KLu2AgS4 (potassium lutetium silver sulfide) (No. 160) by r2SCAN -> hole effective mass in the heaviest direction 29.16 m₀, hole density-of-states effective mass 2.05 m₀, separation ΔE between the top valence band and the next lower band at the hole band edge 0.00 eV, closest approach in energy of the top valence band to the next lower band around the VBM 0.00 eV
Be2Al2SnO7 (beryllium aluminum tin oxide) (No. 155) by r²SCAN+rVV10 -> hole effective mass in the heaviest direction 9.89 m₀, separation ΔE between the top valence band and the next lower band at the hole band edge 0.16 eV, minimum energy separation to the next conduction band for states near the CBM 3.16 eV, closest approach in energy of the top valence band to the next lower band around the VBM 0.00 eV
PbAl2O4 (Ama2) by r2SCAN -> hole effective mass in the heaviest direction 12.81 m₀, separation ΔE between the top valence band and the next lower band at the hole band edge 0.30 eV, minimum energy separation to the next conduction band for states near the CBM 0.69 eV, closest approach in energy of the top valence band to the next lower band around the VBM 0.18 eV, splitting between the spin-up and spin-down conduction band minima 0.00 eV, splitting between the spin-up and spin-down valence band maxima 0.00 eV
Cs2HgF4 (cesium mercury fluoride) (No. 139) by r2SCAN (remark: or more) -> hole effective mass in the heaviest direction 50 m₀
cubic Pb2MgTeO6 by r²SCAN+rVV10 -> hole effective mass in the heaviest direction 0.85 m₀, separation ΔE between the top valence band and the next lower band at the hole band edge 0.09 eV, minimum energy separation to the next conduction band for states near the CBM 3.61 eV, closest approach in energy of the top valence band to the next lower band around the VBM 0.01 eV
ScInF6 (P312) by r²SCAN+rVV10 -> hole effective mass in the heaviest direction 32.5 m₀, separation ΔE between the top valence band and the next lower band at the hole band edge 0.14 eV, minimum energy separation to the next conduction band for states near the CBM 1.34 eV, closest approach in energy of the top valence band to the next lower band around the VBM 0.01 eV
InGeAsO6 (No. 149) by r²SCAN+rVV10 -> hole effective mass in the heaviest direction 12.84 m₀, separation ΔE between the top valence band and the next lower band at the hole band edge 0.30 eV, minimum energy separation to the next conduction band for states near the CBM 3.96 eV, closest approach in energy of the top valence band to the next lower band around the VBM 0.04 eV
Li2Al2TeO7 (No. 155) by r²SCAN+rVV10 -> hole effective mass in the heaviest direction 4.68 m₀, separation ΔE between the top valence band and the next lower band at the hole band edge 0.30 eV, minimum energy separation to the next conduction band for states near the CBM 3.29 eV, closest approach in energy of the top valence band to the next lower band around the VBM 0.04 eV
SrBiO2Cl (No. 63) by r²SCAN+rVV10 (remark: or more) -> hole effective mass in the heaviest direction 50 m₀
SrTiTeO6 (No. 149) by r²SCAN+rVV10 -> hole effective mass in the heaviest direction 9.65 m₀, separation ΔE between the top valence band and the next lower band at the hole band edge 0.35 eV, minimum energy separation to the next conduction band for states near the CBM 1.11 eV, closest approach in energy of the top valence band to the next lower band around the VBM 0.18 eV
PbInF7 (lead indium fluoride) (No. 14) by r²SCAN+rVV10 (remark: or more) -> hole effective mass in the heaviest direction 50 m₀
PbMg(BO3)2 (R-3) by r²SCAN+rVV10 -> hole effective mass in the heaviest direction 27.33 m₀, separation ΔE between the top valence band and the next lower band at the hole band edge 0.29 eV, minimum energy separation to the next conduction band for states near the CBM 4.75 eV, closest approach in energy of the top valence band to the next lower band around the VBM 0.01 eV